Calculated properties

According to DFT (r2SCAN), Mg3Rh2 (I4/mmm) (remark: metallic, and in good metals electrons carry most of the heat) has a bulk-to-shear modulus ratio of 1.80, a longitudinal wave velocity of 5.12 km s⁻¹, a transverse sound velocity of 2.89 km s⁻¹, an average speed of sound of 3.21 km s⁻¹, a Debye temp. of 380 K and an amorphous limit of the lattice thermal conductivity of 0.96 W/mK.
At the DFT (r2SCAN) level, CuCoSnS4 (Imma) shows a bulk-to-shear modulus ratio of 1.86, a longitudinal wave velocity of 5.79 km s⁻¹, a transverse sound velocity of 3.24 km s⁻¹, an average speed of sound of 3.61 km s⁻¹, a Debye temp. of 411 K and an amorphous limit of the lattice thermal conductivity of 1.0 W/mK.
At the DFT (r2SCAN) level, the scandium rhodium silicide ScRhSi (P-62m, No. 189) (remark: metallic, and in good metals electrons carry most of the heat) shows a bulk-to-shear modulus ratio of 1.83, a longitudinal wave velocity of 6.73 km s⁻¹, a transverse sound velocity of 3.78 km s⁻¹, an average speed of sound of 4.21 km s⁻¹, a Debye temp. of 501 K and an amorphous limit of the lattice thermal conductivity of 1.3 W/mK.
At the DFT (r2SCAN) level, intermetallic Y2Zn3Ga4Al (P-4m2, No. 115) (remark: metallic, and in good metals electrons carry most of the heat) shows a bulk-to-shear modulus ratio of 1.67, a longitudinal wave velocity of 4.99 km s⁻¹, a transverse sound velocity of 2.88 km s⁻¹, an average speed of sound of 3.19 km s⁻¹, a Debye temp. of 362 K and an amorphous limit of the lattice thermal conductivity of 0.87 W/mK.
At the DFT (r2SCAN) level, the strontium beryllium phosphide Sr2BeP2 (Cmc2_1, No. 36) shows a bulk-to-shear modulus ratio of 1.61, a longitudinal wave velocity of 5.17 km s⁻¹, a transverse sound velocity of 3.01 km s⁻¹, an average speed of sound of 3.34 km s⁻¹, a Debye temp. of 341 K and an amorphous limit of the lattice thermal conductivity of 0.73 W/mK.
According to DFT (r2SCAN), the palladium rhodium telluride PdRhTe (Pnma, No. 62) (remark: metallic, and in good metals electrons carry most of the heat) has a bulk-to-shear modulus ratio of 4.25, a longitudinal wave velocity of 4.27 km s⁻¹, a transverse sound velocity of 1.80 km s⁻¹, an average speed of sound of 2.04 km s⁻¹, a Debye temp. of 231 K and an amorphous limit of the lattice thermal conductivity of 0.63 W/mK.
At the r2SCAN+U level, MnS3O9 (Cc, No. 9) shows a bulk-to-shear modulus ratio of 2.15, a longitudinal wave velocity of 3.33 km s⁻¹, a transverse sound velocity of 1.79 km s⁻¹, an average speed of sound of 1.99 km s⁻¹, a Debye temp. of 243 K and an amorphous limit of the lattice thermal conductivity of 0.64 W/mK.
At the DFT (r2SCAN) level, intermetallic Hf4FeRh3 (P4/mmm, No. 123) (remark: metallic, and in good metals electrons carry most of the heat) shows a bulk-to-shear modulus ratio of 3.33, a longitudinal wave velocity of 4.27 km s⁻¹, a transverse sound velocity of 1.98 km s⁻¹, an average speed of sound of 2.23 km s⁻¹, a Debye temp. of 259 K and an amorphous limit of the lattice thermal conductivity of 0.70 W/mK.
According to DFT (r2SCAN), the lanthanum palladium arsenide LaPd6As4 (P-6m2, No. 187) (remark: metallic, and in good metals electrons carry most of the heat) has a bulk-to-shear modulus ratio of 4.74, a longitudinal wave velocity of 4.26 km s⁻¹, a transverse sound velocity of 1.73 km s⁻¹, an average speed of sound of 1.96 km s⁻¹, a Debye temp. of 225 K and an amorphous limit of the lattice thermal conductivity of 0.64 W/mK.
According to DFT (r2SCAN), the niobium iron silicide Nb5Fe4Si4 (I4/m, No. 87) (remark: metallic, and in good metals electrons carry most of the heat) has a bulk-to-shear modulus ratio of 1.94, a longitudinal wave velocity of 6.75 km s⁻¹, a transverse sound velocity of 3.73 km s⁻¹, an average speed of sound of 4.16 km s⁻¹, a Debye temp. of 509 K and an amorphous limit of the lattice thermal conductivity of 1.3 W/mK.
At the DFT (r2SCAN) level, intermetallic Mg4Ag5Al (P4/mmm, No. 123) (remark: metallic, and in good metals electrons carry most of the heat) shows a bulk-to-shear modulus ratio of 2.39, a longitudinal wave velocity of 4.38 km s⁻¹, a transverse sound velocity of 2.27 km s⁻¹, an average speed of sound of 2.54 km s⁻¹, a Debye temp. of 291 K and an amorphous limit of the lattice thermal conductivity of 0.73 W/mK.
At the DFT (r2SCAN) level, Fe3CoP4 (Pm) (remark: metallic, and in good metals electrons carry most of the heat) shows a bulk-to-shear modulus ratio of 1.31, a longitudinal wave velocity of 7.64 km s⁻¹, a transverse sound velocity of 4.69 km s⁻¹, an average speed of sound of 5.18 km s⁻¹, a Debye temp. of 688 K and an amorphous limit of the lattice thermal conductivity of 1.9 W/mK.
At the r2SCAN+U+rVV10 level, Ca2FeO3Br (P4/nmm, No. 129) shows a bulk-to-shear modulus ratio of 1.49, a longitudinal wave velocity of 5.13 km s⁻¹, a transverse sound velocity of 3.05 km s⁻¹, an average speed of sound of 3.38 km s⁻¹, a Debye temp. of 405 K and an amorphous limit of the lattice thermal conductivity of 1.0 W/mK.
At the DFT (r2SCAN) level, YCr6Si6 (Amm2) (remark: metallic, and in good metals electrons carry most of the heat) shows a bulk-to-shear modulus ratio of 0.82, a longitudinal wave velocity of 6.74 km s⁻¹, a transverse sound velocity of 4.60 km s⁻¹, an average speed of sound of 5.01 km s⁻¹, a Debye temp. of 617 K and an amorphous limit of the lattice thermal conductivity of 1.5 W/mK.
At the DFT (r2SCAN) level, Hf(P2S6)2 (I41/a) shows a bulk-to-shear modulus ratio of 3.01, a longitudinal wave velocity of 3.77 km s⁻¹, a transverse sound velocity of 1.81 km s⁻¹, an average speed of sound of 2.03 km s⁻¹, a Debye temp. of 211 K and an amorphous limit of the lattice thermal conductivity of 0.50 W/mK.
According to DFT (r2SCAN), intermetallic ScZrGa6 (P4/mmm, No. 123) (remark: metallic, and in good metals electrons carry most of the heat) has a bulk-to-shear modulus ratio of 2.57, a longitudinal wave velocity of 4.59 km s⁻¹, a transverse sound velocity of 2.32 km s⁻¹, an average speed of sound of 2.60 km s⁻¹, a Debye temp. of 302 K and an amorphous limit of the lattice thermal conductivity of 0.78 W/mK.
According to DFT (r2SCAN), the strontium magnesium titanium nitride SrMg3TiN4 (Cm, No. 8) has a bulk-to-shear modulus ratio of 1.68, a longitudinal wave velocity of 7.49 km s⁻¹, a transverse sound velocity of 4.32 km s⁻¹, an average speed of sound of 4.79 km s⁻¹, a Debye temp. of 601 K and an amorphous limit of the lattice thermal conductivity of 1.6 W/mK.
According to DFT (r2SCAN), intermetallic Zr2CuAl2 (C2/m, No. 12) (remark: metallic, and in good metals electrons carry most of the heat) has a bulk-to-shear modulus ratio of 1.74, a longitudinal wave velocity of 6.20 km s⁻¹, a transverse sound velocity of 3.54 km s⁻¹, an average speed of sound of 3.93 km s⁻¹, a Debye temp. of 446 K and an amorphous limit of the lattice thermal conductivity of 1.1 W/mK.
At the r2SCAN+rVV10 level, the bismuth antimonide Bi9Sb (Cm, No. 8) (remark: metallic, and in good metals electrons carry most of the heat) shows a bulk-to-shear modulus ratio of 2.10, a longitudinal wave velocity of 2.45 km s⁻¹, a transverse sound velocity of 1.32 km s⁻¹, an average speed of sound of 1.48 km s⁻¹, a Debye temp. of 134 K and an amorphous limit of the lattice thermal conductivity of 0.26 W/mK.
According to DFT (r2SCAN), intermetallic Zr2Ni2Sn (P4_2/mnm, No. 136) (remark: metallic, and in good metals electrons carry most of the heat) has a bulk-to-shear modulus ratio of 2.10, a longitudinal wave velocity of 5.38 km s⁻¹, a transverse sound velocity of 2.90 km s⁻¹, an average speed of sound of 3.24 km s⁻¹, a Debye temp. of 375 K and an amorphous limit of the lattice thermal conductivity of 0.94 W/mK.
According to DFT (r2SCAN), SrY2F8 (C2/m) has a bulk-to-shear modulus ratio of 3.39, a longitudinal wave velocity of 5.14 km s⁻¹, a transverse sound velocity of 2.36 km s⁻¹, an average speed of sound of 2.66 km s⁻¹, a Debye temp. of 336 K and an amorphous limit of the lattice thermal conductivity of 0.98 W/mK.
At the DFT (r2SCAN) level, the scandium magnesium gallium nitride Sc2MgGaN (P4/mmm, No. 123) (remark: metallic, and in good metals electrons carry most of the heat) shows a bulk-to-shear modulus ratio of 1.19, a longitudinal wave velocity of 7.55 km s⁻¹, a transverse sound velocity of 4.76 km s⁻¹, an average speed of sound of 5.23 km s⁻¹, a Debye temp. of 617 K and an amorphous limit of the lattice thermal conductivity of 1.5 W/mK.
According to DFT (r2SCAN), SnSiP3 (Pnma) (remark: metallic, and in good metals electrons carry most of the heat) has a bulk-to-shear modulus ratio of 1.64, a longitudinal wave velocity of 5.51 km s⁻¹, a transverse sound velocity of 3.20 km s⁻¹, an average speed of sound of 3.55 km s⁻¹, a Debye temp. of 381 K and an amorphous limit of the lattice thermal conductivity of 0.86 W/mK.
According to DFT (r2SCAN), Sm2Mn3Sb4S12 (P-1) has a bulk-to-shear modulus ratio of 1.70, a longitudinal wave velocity of 4.05 km s⁻¹, a transverse sound velocity of 2.33 km s⁻¹, an average speed of sound of 2.58 km s⁻¹, a Debye temp. of 274 K and an amorphous limit of the lattice thermal conductivity of 0.61 W/mK.
At the DFT (r2SCAN) level, Pa3P4 (I-43d) (remark: metallic, and in good metals electrons carry most of the heat) shows a bulk-to-shear modulus ratio of 2.03, a longitudinal wave velocity of 4.82 km s⁻¹, a transverse sound velocity of 2.63 km s⁻¹, an average speed of sound of 2.93 km s⁻¹, a Debye temp. of 319 K and an amorphous limit of the lattice thermal conductivity of 0.75 W/mK.
At the r2SCAN+rVV10 level, Ba2As2Se5 (P2_1, No. 4) shows a bulk-to-shear modulus ratio of 1.84, a longitudinal wave velocity of 3.15 km s⁻¹, a transverse sound velocity of 1.76 km s⁻¹, an average speed of sound of 1.96 km s⁻¹, a Debye temp. of 190 K and an amorphous limit of the lattice thermal conductivity of 0.39 W/mK.
According to DFT (r2SCAN), intermetallic PrMgSn (I4/mmm, No. 139) (remark: metallic, and in good metals electrons carry most of the heat) has a bulk-to-shear modulus ratio of 1.45, a longitudinal wave velocity of 4.39 km s⁻¹, a transverse sound velocity of 2.63 km s⁻¹, an average speed of sound of 2.91 km s⁻¹, a Debye temp. of 286 K and an amorphous limit of the lattice thermal conductivity of 0.58 W/mK.
At the DFT (r2SCAN) level, the lanthanum palladium platinum germanide La2PdPtGe4 (Amm2, No. 38) (remark: metallic, and in good metals electrons carry most of the heat) shows a bulk-to-shear modulus ratio of 2.22, a longitudinal wave velocity of 4.36 km s⁻¹, a transverse sound velocity of 2.31 km s⁻¹, an average speed of sound of 2.58 km s⁻¹, a Debye temp. of 278 K and an amorphous limit of the lattice thermal conductivity of 0.65 W/mK.
According to DFT (r2SCAN), intermetallic Pt6Ga8Al (R-3, No. 148) (remark: metallic, and in good metals electrons carry most of the heat) has a bulk-to-shear modulus ratio of 2.93, a longitudinal wave velocity of 4.33 km s⁻¹, a transverse sound velocity of 2.10 km s⁻¹, an average speed of sound of 2.36 km s⁻¹, a Debye temp. of 277 K and an amorphous limit of the lattice thermal conductivity of 0.74 W/mK.
According to DFT (r2SCAN), Sc4SnGeN2 (P-6m2, No. 187) (remark: metallic, and in good metals electrons carry most of the heat) has a bulk-to-shear modulus ratio of 1.47, a longitudinal wave velocity of 6.78 km s⁻¹, a transverse sound velocity of 4.05 km s⁻¹, an average speed of sound of 4.48 km s⁻¹, a Debye temp. of 528 K and an amorphous limit of the lattice thermal conductivity of 1.3 W/mK.
At the DFT (r2SCAN) level, the lanthanum zirconium germanide LaZrGe3 (P6_3/mmc, No. 194) (remark: metallic, and in good metals electrons carry most of the heat) shows a bulk-to-shear modulus ratio of 1.56, a longitudinal wave velocity of 5.11 km s⁻¹, a transverse sound velocity of 3.00 km s⁻¹, an average speed of sound of 3.33 km s⁻¹, a Debye temp. of 352 K and an amorphous limit of the lattice thermal conductivity of 0.78 W/mK.
According to r2SCAN+U, the titanium fluoride TiF3 (Cmmm, No. 65) has a bulk-to-shear modulus ratio of 2.61, a longitudinal wave velocity of 7.52 km s⁻¹, a transverse sound velocity of 3.79 km s⁻¹, an average speed of sound of 4.25 km s⁻¹, a Debye temp. of 509 K and an amorphous limit of the lattice thermal conductivity of 1.4 W/mK.